When CsTl2TaSe4 (I-42m, #121) is calculated with r2SCAN+rVV10, the E_f is -0.9 eV atom⁻¹. When BiCdO2I (I4mm, #107) is calculated with DFT-r2SCAN (remark: or more), the hole effective mass in the heaviest direction is 50 mₑ. We ran r2SCAN+rVV10 on Mn4Se3S (P-6m2, #187) and found that its electron effective mass m* is 0.84 mₑ. We ran DFT-r2SCAN on BePdS2 (P-4m2, #115) and found that its theoretical density is 4.49 g cm⁻³, its energy relative to the most stable decomposition products is 17 meV per atom and its cohesive energy is 4.28 eV atom⁻¹. When Mg3Zn (Cmcm) is calculated with DFT-r2SCAN, the net magnetization is 0.0 Bohr magnetons per atom. When SrSnSeS (Pmm2, #25) is calculated with r2SCAN+rVV10, the E_f is -1.4 eV atom⁻¹. When NaLi2As (P63/mmc, #194) (start: r²SCAN) is calculated with G₀W₀@r2SCAN, the minimum direct band gap E_g (G0W0 on r2SCAN) is 2.00 eV and the energy difference between the lowest direct and fundamental quasiparticle gaps (G₀W₀, r²SCAN starting point) is 0.00 eV. Measurements on CaZnOS (P63mc) find a density of 3.66 g/cm³ (hexagonal, calculated from lattice parameters). When calcium zinc oxysulfide (CaZnOS) (P63mc, #186) is calculated with DFT-r2SCAN, the theoretical density is 3.69 g cm⁻³, the energy relative to the most stable decomposition products is 5 meV per atom and the cohesive energy is 4.43 eV atom⁻¹.